First-principles data

At the r2SCAN meta-GGA level, rhombohedral SrPt$_3$ (0001) (R$\bar{3}$m) (another cut) shows a surface formation energy of 1.34 J m-2.

At the optB86b-vdW level, orthorhombic ZrTeSe$_4$ (Cmc2$_1$) shows an atomic volume of 27.8 Å³/atom.

At the r2SCAN meta-GGA level, cubic K$_2$S (Fm$\bar{3}$m) shows a density ρ of 1.80 g cm⁻³, a formation energy with respect to competing phases of -188 meV per atom and an atomisation energy per atom of 2.82 eV atom⁻¹. In the lab, it shows a density of 1.74 g/cm³ and a cohesive energy of 2.89 eV per atom (heats of formation).

According to r2SCAN meta-GGA, GaO(OH) (R3m) has a static ε$_r$ of 8.6.

According to r²SCAN+rVV10, LaHCl (R-3m) has a density ρ of 4.37 g cm⁻³, a formation energy with respect to competing phases of -28 meV per atom, an atomisation energy per atom of 4.31 eV atom⁻¹ and a density of states at the Fermi level of 0.15 per eV per atom.

At the r2SCAN meta-GGA level, Sr2MgTeO6 (C2/m) shows an E$_f$ of -2.55 eV atom⁻¹.

According to r2SCAN meta-GGA, monoclinic Rb$_2$CaHf$_8$N$_{12}$ (C2/m) has a density ρ of 8.88 g cm⁻³ and an atomisation energy per atom of 6.58 eV atom⁻¹.

According to DFT (PBE), B2 CoAl has an E$_f$ of -0.59 eV atom⁻¹. Experiment gives it a formation enthalpy of -110 kJ/mol.

According to our DFT code (r²SCAN), WS$_2$ (dopant: Ta, doping density: 10^18.35/cm³, growth: 900 °C at anion share 0.1) (remark: an upper limit) has a common logarithm of the compensating charge per cubic centimetre of 12.

At the DFT (PBE) level, hexagonal LaTc$_3$B$_2$ (P6/mmm) shows an atomic volume of 14.3 Å³/atom.

At the VASP (PBEsol with hybrid band edges) level, CuI doped to 10^15 cm⁻³ with zinc, grown at 225 °C in 10^−3 bar of hydrogen with the anion chemical potential a fraction 1 of the way from the anion-poor to the anion-rich limit, and subsequently annealed at 200 °C (remark: hydrogen from H2 or its compound with the anion, whichever gives it the lower chemical potential) shows a log10 p (cm^-3) of 19.11 and a common logarithm of the compensating charge per cubic centimetre of 16.47.

At the DFT (PBEsol) level, a layer of GaIn$_3$P$_2$As$_2$ on −0.9%-strained AlGaAsSb, starting with the cation plane shows a magnitude of ε$_{barrier}$ of 0.442 %.